[r²SCAN] tetragonal Mn2PdGa8 (#123), (201) face: E_surf = 1.25 J/m²
[r²SCAN] CsLi2As (I41/amd), (211) surface (remark: perhaps lowered by a distortion): E_surf = 0.30 J/m²
[r²SCAN] hexagonal Ti2Mn2GaC3 (#194), (10-10) face: E_surf = 1.87 J/m²
[r²SCAN] monoclinic Ni12Ga7GeAs4 (#6), (010) face, ISPIN = 1: E_surf = 1.47 J/m²
[r²SCAN] rhombohedral Nb3O (#167), (11-23) face: E_surf = 1.79 J/m²
[r²SCAN] rhombohedral YPd4Ga3 (#146), (10-11) face: E_surf = 1.11 J/m²
[r²SCAN] orthorhombic GaTi4SbO12 (#43), (100) face: E_surf = 0.98 J/m²
[r²SCAN+rVV10] Td-tungsten ditelluride, (001) face: E_surf = 0.18 J/m²
[r²SCAN] cubic VMo (#227), (110) face: E_surf = 2.91 J/m²
[r²SCAN] tetragonal ZnMnO2 (#122), (111) face (remark: may be polar): E_surf = 1.35 J/m²
[r²SCAN] hexagonal GdFe3B2 (#191), (10-10) face: E_surf = 1.72 J/m²
[r²SCAN] orthorhombic YFeGeSi (#63), (010) face: E_surf = 1.29 J/m²